At the MACE-MPA-0 (machine-learned potential) level, In4Ga2As3P3 [P1] shows a ΔE$_f$ of -0.3 eV atom⁻¹. According to LDA, orthorhombic indium gallium antimonide In$_4$GaSb$_5$ [Imm2] has a ΔE$_f$ of -0.1 eV atom⁻¹. At the PBE level, MgPbO2 [P4mm] (remark: doubtful: it includes the strain energy of another functional's geometry) shows a ΔE$_f$ of -1.6 eV atom⁻¹. At the r²SCAN level, a 2D sheet of Zr$_3$SeS$_5$ (remark: doubtful: it includes the strain energy of another functional's geometry) shows a ΔE$_f$ of -1.7 eV atom⁻¹. According to PBE+D3(BJ), CuScAsCl [R3m] has a ΔE$_f$ of -0.7 eV atom⁻¹. At the LAK level, orthorhombic CdHgSb$_2$S$_4$Cl$_2$ [Pmn2$_1$] (remark: doubtful: it includes the strain energy of another functional's geometry) shows a ΔE$_f$ of -0.6 eV atom⁻¹. According to LDA, rhombohedral Hg$_6$ZnSeTe$_6$ [R3m] has a ΔE$_f$ of -0.1 eV atom⁻¹. At the LDA level, rhombohedral Sb$_2$Se$_2$Te [R3m] (remark: doubtful: it includes the strain energy of another functional's geometry) shows a ΔE$_f$ of -0.2 eV atom⁻¹.